Calculated properties

crystal; symmetry; case; functional; remark; result
extra antimony atom in organosilicate glass (SiCOH) in which every Si bears one methyl group; -; charge +1, Fermi level at mid-gap, mean over cells' lowest sites; HSE06 on r²SCAN geometries; "not checked against measurements; the glass is a bond-switching model"; formation energy with μ_Sb set to the energy of an isolated Sb atom 0.48 eV
alpha-quartz silicon(IV) oxide; -; N_O-As_Si pair, charge -1, spin 1/2, about C1 symmetry; r²SCAN on HSE06 geometries; this charge is never the stable one; "N↑ − N↓ summed over all As atoms 0.37 electrons; N↑ − N↓ summed over all N atoms 0.10 electrons; N↑ − N↓ summed over all O atoms 0.51 electrons; N↑ − N↓ summed over all Si atoms 0.02 electrons"
isolated slab with 6 metal-atom layers built from bulk ferroelectric Pca21 HfO₂ in the (001) orientation; -; polar axis c, with 1 HF taken up on each face per 26 Å² cell, faces named by its polarization as cut; one-shot HSE06 on r²SCAN+rVV10 orbitals and geometries; "not checked against measurements; the film left that phase as it relaxed, and what it became depends on the search"; "slab energy in excess of the bulk crystal and free HF at 0 K, divided by the total area of both surfaces 0.199 J/m²; total energy referenced to the bulk monoclinic (P21/c) crystal and isolated HF molecules at T = 0 K 126.2 meV per cation"
amorphous-phase MgSiO₃; -; reaction Si-O + NH3 → Si-NH2 + H-O of one molecule with one Si-O bond, at one 1.62 Å bond picked as typical, with the attacked Si bonded to 4 O, and the leaving O to 1 Si and 3 Mg at angles of 80°, 128° and 139° to the bond; transition-state theory on r²SCAN+rVV10; "not checked against measurements; a learned potential made the glass; other bonds change too; may be several orders of magnitude too high; the search is unsure in glasses with a metal; the highest of 3 saddles; counted from a lower form of the glass; no tunnelling or back reaction"; log₁₀ of the pseudo-first-order rate constant per bond in s⁻¹, in equilibrium with gas at 1 bar and 25 °C -39.7
OH/H-terminated Si(100)-(2×1), one OH and one H per dimer, with the OH groups all on one side of the row; -; etch step (*Si)2(*SiH)Si(OH) + HCl(g) → (*Si)2SiCl(OH) + *SiH2 (HCl breaking the Si-Si dimer bond), 1.18 nm² cell; rev-vdW-DF2//r²SCAN+rVV10; not checked against measurements; "adsorption energy before reaction (negative if bound) -0.51 eV; E(product) − E(separated reactants) -0.86 eV; best-site reaction energy, ΔE_r, with the separated reactants as the zero of energy -0.94 eV"
GaN (gallium mononitride); -; Oᵢ, charge 0, Cs symmetry, atom: the defect's O, with 1 N and 2 Ga as neighbours; r2SCAN meta-GGA; -; "highest local vibrational mode (LVM) frequency with only this atom allowed to move 829 cm-1; second-highest vibrational wavenumber from the single-atom partial Hessian (all other atoms frozen) 552 cm-1; ν̃_E (softest axis, all other atoms fixed) 183 cm-1"
initially bare β-Si3N4(10-10), after replacing 2 N by 3 O at 4.5 places per nm²; -; reaction 2 N(surface) + 3/2 O2(g) → 3 O(surface) + N2(g), 1.32 nm² cell; HSE06//r²SCAN+rVV10; "not checked against measurements; a rebuilt layer, which a real surface needn't reach; the slab may be too thin"; cumulative average reaction energy up to this coverage, starting from zero -12.00 eV
α-aluminum(III) oxide; -; Oᵢ-Ga_Al pair, charge 0, atom: Ga with 6 O at 1.87 to 2.11 Å, part of the defect; r²SCAN ΔSCF; such values missed their lab check, which had only other elements; "Ga 2p core-level shift with respect to Ga_Al in the 0 charge state 0.16 eV; initial-state term of ΔE_B(Ga 2p) (reference: Ga on the Al site, defect charge 0) 0.18 eV; final-state relaxation contribution to the Ga 2p BE shift (reference: Ga on the Al sublattice at charge 0) -0.02 eV"
amorphous In-Zn oxide (In:Zn = 1:3); -; "O atom (bonded to 2 In and 2 Zn; 2.93 Å from the defect) at an O vacancy holding two H (charge 0; as two H on metals; the missing O was bonded to 1 In and 3 Zn; nearest metals Zn at 2.1 Å, Zn at 2.1 Å, Zn at 2.3 Å, In at 2.3 Å and Zn at 3.2 Å)"; LAK on r²SCAN geometries; "such values missed their lab check; a learned potential made the glass"; electric quadrupole coupling constant C_Q of the O-17 nucleus -0.99 MHz
gaseous CF3C≡CH; -; name: 3,3,3-trifluoropropyne; CCSD(T)//ωB97X-D3(BJ); -; "ionisation energy (vertical) 12.25 eV; adiabatic ionization energy (AIE) 11.86 eV"
CH₂C(CH₂)NH₂* → CH₂C(CH₂)NH* + H* on the Si-terminated NiSi₂(111) surface; -; -; harmonic transition-state theory on rev-vdW-DF2; this method missed its lab check on barriers; "log10 k_fwd (s⁻¹) at 200 °C 6.2; log10 k_fwd (s⁻¹) at 300 °C 7.4; log10 k_fwd (s⁻¹) at 400 °C 8.2; log10(k_rev/s⁻¹) at 300 °C, per site at unit coverages 4.3"
amorphous In-Zn-O with In:Zn = 1:1; -; "O atom (bonded to 3 In; to 4 In without the defect; 2.74 Å from the defect) at an O vacancy holding two H (charge 0; as two H on metals; the missing O was bonded to 4 In; nearest metals In at 2.1 Å, In at 2.1 Å, In at 2.3 Å, In at 2.5 Å and In at 3.5 Å)"; r2SCAN meta-GGA; "such values missed their lab check; a learned potential made the glass; includes a lasting rearrangement of the glass"; "electric quadrupole coupling constant C_Q of the O-17 nucleus 4.84 MHz; asymmetry η_Q of the quadrupole coupling tensor 0.32"
Cu(hfac)(vtms) adsorbed on Al-terminated θ-CuAl2(001) precovered with 21.9 Cu per nm²; -; 1.83 nm² cell, hfac: hexafluoroacetylacetonate, vtms: vinyltrimethylsilane, SiC5H12; r²SCAN+rVV10//rev-vdW-DF2; "the same calculation in rev-vdW-DF2 missed its lab check on clean surfaces; the surface itself rearranges; the layer rearranges into a lower form than its reference; it may split as it lands; the layer is metastable"; adsorption energy ΔE_ads (exothermic negative) -2.92 eV
D022-TiGa₃; No. 139; -; RPBE + Boltzmann transport; the same calculation in r2SCAN missed its lab check; "ρ_ph along the a axis at 295 K 13.3 uOhm cm; ρ_ph along the c axis at 295 K 14.9 uOhm cm; direction-averaged phonon-limited resistivity at 295 K 13.8 uOhm cm"
single gas-phase pair of neutral Sr and Sn atoms; -; lowest electronic state found, head-on collision, by centre-of-mass energy; scalar-relativistic Hartree-Fock; not checked against measurements; "minimum internuclear distance at a collision energy of 1000 eV 0.694 Å; minimum internuclear distance at a collision energy of 3000 eV 0.4868 Å"
amorphous Ga-Zn-O with Ga:Zn = 1:5; -; "Zn atom (with a share of the trapped electrons; neighbours O at 1.96 and 2.01 Å; nearest metal Zn at 2.53 Å; 1.6 Å from the defect) at an O vacancy (charge 0; the missing O was bonded to 4 Zn; nearest metals Zn at 1.5 Å, Zn at 1.6 Å, Zn at 2.3 Å, Zn at 2.4 Å and Zn at 3.6 Å)"; HSE06 on r²SCAN geometries; "such values missed their lab check; a learned potential made the glass"; "⁶⁷Zn quadrupolar coupling constant C_Q 41.2 MHz; asymmetry η_Q of the quadrupole coupling tensor 0.73"
amorphous InGaZnO4 of low density (5.24 g/cm³); -; "O atom (neighbours Ga at 1.84 Å (which has 4 O), In at 2.11 Å (5 O), In at 2.12 Å (4 O); 2.98 Å from the defect) at an O vacancy (charge +2; the missing O was bonded to 2 In and 2 Zn; nearest metals Zn at 2.3 Å, In at 2.5 Å, Zn at 3.1 Å, Ga at 3.3 Å and In at 3.3 Å)"; r2SCAN meta-GGA; "such values missed their lab check; a learned potential made the glass"; "electric quadrupole coupling constant C_Q of the O-17 nucleus 5.80 MHz; asymmetry η_Q of the quadrupole coupling tensor 0.31"
substitutional In at the Ni site 0.3 Å below the Ni/Si-terminated NiSi(111) surface; -; axes b < a < c, In relaxes off the site; BEEF-vdW on rescaled rev-vdW-DF2 geometries; "the same calculation in rev-vdW-DF2 missed its lab check on pure metals; metastable, as the impurity lies lower away from the site; reference state: metastable, as a structure with a displaced host atom lies over 1 eV lower"; energy of the impurity at this site relative to the same kind of site 4.0 Å deep (negative means more stable here) -2.73 eV
ClF₃/Rh(111), clean surface; -; coverage 1.01 per nm², reacted: split into Cl (on Rh) and 3 × F (on Rh), 3 Cl-F bonds opened; r²SCAN+rVV10; -; nonlocal dispersion contribution to the adsorption energy -0.43 eV
WOCl₄/RuAl(110) adsorption system with a bare substrate; -; coverage 1.00 per nm², intact; rev-vdW-DF2; "the same calculation in r2SCAN+rVV10 missed its lab check; at best metastable, as a reacted form is lower in r2SCAN+rVV10"; adsorbate binding energy E_b (more negative = stronger binding) -3.15 eV
wurtzite-type GaN with indium substituted on 33.3% of the cation sites; -; (0001) film at +3% biaxial strain, one quasi-random Ga32In16N48 cell; r²SCAN+rVV10; -; "theoretical density 6.262 g cm⁻³; effective frequency of polar phonons polarized perpendicular to c 476 cm-1; effective IR-active phonon frequency for E ∥ c 467 cm-1"
amorphous TiO2 with 4.1 OH per nm²; -; "reaction [C2H3O2]* + HfCl4 → Cl* + [C2H3O2]HfCl3* at a full inhibitor layer of acetic acid (bound by AcOH + OH* → C2H3O2* + H2O; 4.1 per nm²), less one molecule per cell,, 1.46 nm² cell, gas at 10 Pa"; transition-state theory on r²SCAN+rVV10; "not checked against measurements; one patch of a glass that a learned potential made; with estimated vibrations"; "log10 of the frequency factor for reaction of the adsorbed molecule in s⁻¹ at 250 °C 13.1; log10 k_fwd (k_fwd in s⁻¹, adsorbed reactant) at 250 °C 4.5"
reaction of Al(CH₃CH(CH₂)CH₃)3* with TiCl₄* to form Al(CH₃CH(CH₂)CH₃)3Cl* and TiCl₃* on Al-terminated Al₃Ti(110); -; -; optB88-vdW//rev-vdW-DF2; this method puts whole depositions too far uphill; reaction energy E_rxn, non-interacting separate adsorbates 0.20 eV
EI fragmentation MgCl + e⁻ → Cl⁺ + Mg + 2e⁻ in the gas phase; -; -; B2GP-PLYP-D3(BJ)//ωB97X-D3(BJ); not checked against measurements; thermodynamic threshold (T = 0 K) 16.13 eV